DFT results

amorphous oxide with a metal composition of In:Ga:Zn = 2:3:1, O vacancy holding one H (charge 0; as H on metal; the missing O was bonded to 3 In; nearest metals In at 2.0 Å, In at 2.1 Å, Ga at 2.4 Å, In at 2.6 Å and Ga at 3.1 Å) by HSE06 on r2SCAN geometries (remark: not checked against measurements; a learned potential made the glass; it may ionize in a larger cell; this form is never the stable one in HSE06) => overall ESR hyperfine broadening from In, Ga and H nuclei (standard deviation σ) 119.8 mT, rms width of the whole ESR spectrum from In, Ga and H hyperfine coupling with the dominant nucleus omitted 31.7 mT, unpaired-spin participation ratio relative to the cell size (about 170 atoms) 0.030